Within r²SCAN+rVV10, monoclinic AgCdRbS$_{2}$ (P2$_{1}$/c, No. 14) is found to have a formation energy from the elements of -0.8 eV/atom. Li2C6I (R3m) was studied in r²SCANh, where its cell volume per atom equals 13 Å^3/atom. Within r²SCAN+rVV10, tetragonal Ac$_{4}$GdS$_{5}$ (I4/m, No. 87) is found to have a theoretical density of 7.60 g/cc, a ΔE vs. competing phases of 35 meV atom⁻¹, an E$_{coh}$ per atom of 5.80 eV/atom and an electronic density of states at the Fermi level N(E$_{F}$) of 0.52 per eV per atom. Within r²SCAN+rVV10, tetragonal Cs$_{2}$I$_{4}$Te (P4/mmm, No. 123) is found to have a total magnetic moment per atom of 0.0 μB/atom. Within r²SCAN+rVV10, triclinic CaNbO$_{6}$V (P1, No. 1) (remark: without LO-TO splitting) is found to have a highest Γ-point phonon frequency of 905 cm^-1. AlCl3F6 (R-3, rhombohedral) was studied in vdW-DF3-opt2, where its theoretical energy band gap equals 2.0 eV. monoclinic CF$_{2}$O$_{3}$Pb$_{2}$ (C2, No. 5) was studied in r²SCAN+rVV10, where its theoretical density equals 7.29 g/cc, its ΔE vs. competing phases equals 50 meV atom⁻¹ and its E$_{coh}$ per atom equals 4.92 eV/atom. cubic CaRh$_{4}$Sr (F$\bar{4}$3m, No. 216) was studied in r2SCAN meta-GGA, where its electron-phonon resistivity at 300 K equals 94 μΩ cm. NaCd3 (Pm-3m) was studied in r2SCAN meta-GGA, where its phonon-limited resistivity at 300 K along the most conductive direction (r2SCAN) equals 10.42 μΩ cm, its resistivity anisotropy ρ$_{max}$/ρ$_{min}$ (r2SCAN) equals 1, its phonon-limited resistivity at 77 K from the Ziman formula (r2SCAN) equals 2.42 μΩ cm, its temperature coefficient of resistivity (TCR) due to electron-phonon scattering at 300 K, calculated with r2SCAN equals 0.34 % per K, its τ$_{Drude}$ (300 K, r2SCAN) equals 7.0 fs and its intraband plasma energy at the r2SCAN level equals 8.20 eV. Within GGA-PBEsol, AgCdBr3 (R3c) is found to have a total magnetic moment per atom of 0.0 μB/atom. Within r²SCAN+rVV10, tetragonal thorium nitride chloride (P4/nmm, No. 129) is found to have a cell volume per atom of 19 Å^3/atom. Within a fit to the RPA's screening (on r²SCAN's bands), orthorhombic AlSbSe$_{3}$ (Cmc2$_{1}$, No. 36) is found to have a screening parameter μ of 1.16 Å⁻¹. Within r2SCAN meta-GGA, monoclinic CaH$_{5}$NiY (P2$_{1}$/m, No. 11) is found to have a formation energy from the elements of -0.6 eV/atom. Cr2SeS2 (C2/m) was studied in r²SCAN+rVV10, where its formation energy from the elements equals -0.9 eV/atom. Within PBEsol with the coupling to phonons, cubic Mg$_{3}$Sc (Fm$\bar{3}$m, No. 225) is found to have a Sommerfeld coefficient of 6.44 mJ/(mol K²). Within r²SCAN+D4, monoclinic F$_{7}$Ge$_{2}$Sc (C2, No. 5) is found to have a theoretical density of 3.58 g/cc and a ΔE vs. competing phases of 17 meV atom⁻¹. orthorhombic GeNaNiSr (Cmcm, No. 63) was studied in r2SCAN meta-GGA, where its formation energy from the elements equals -0.4 eV/atom. orthorhombic K$_{2}$MgO$_{12}$Ti$_{5}$ (Amm2, No. 38) (temperature: 300) was studied in Boltzmann equation in r²SCAN, where its average lattice thermal conductivity at 300 K (r2SCAN) equals 3.03 W/m-K, its minimum over directions of the lattice thermal conductivity κ$_{l}$ at 300 K from r2SCAN Boltzmann transport equals 0.96 W/m-K, its κ$_{L}$,max/κ$_{L}$,min at 300 K (r2SCAN, BTE) equals 4.53, its mean relative phonon linewidth at 300 K (BTE, r2SCAN) equals 3.6 % and its r2SCAN BTE coherent share of κ$_{lat}$ at 300 K equals 19 %. Within r2SCAN meta-GGA, NaBaI3 (Pnma) is found to have a cell volume per atom of 41 Å^3/atom. tetragonal CaPb (P4/mmm, No. 123) was studied in r²SCAN, from the optical spectrum, where its free-carrier plasma frequency ω$_{p}$ equals 6.39 eV. rhombohedral BaK$_{2}$Na$_{2}$P$_{2}$ (R$\bar{3}$m, No. 166) was studied in an independent-particle absorption spectrum (r²SCAN+rVV10, shifted to HSE06's gap), where its theoretical maximum solar cell efficiency for a film 50 nm thick equals 16.5 %, its birefringence at a wavelength of 589 nm equals 0.117, its optical constant n at 589 nm equals 3.33 and its theoretical offset of the absorption edge above E$_{g}$ equals 0.13 eV. zinc-blende indium monophosphide (temperature: 300, bands: hse06, carriers: electrons, doping: 19) was studied in r²SCAN's bands fitted to HSE06's (with spin-orbit coupling), where its input bandgap (HSE06+SOC) equals 1.35 eV. Within r2SCAN meta-GGA, monoclinic KNO (C2/c, No. 15) is found to have a formation energy from the elements of -0.9 eV/atom. NbCl5 (C2/m) was studied in r²SCAN+rVV10, where its formation energy from the elements equals -1.6 eV/atom. When NbCl5 (monoclinic, C2/m) is measured, the formation enthalpy is -797 kJ/mol, or -1.38 eV/atom (298 K).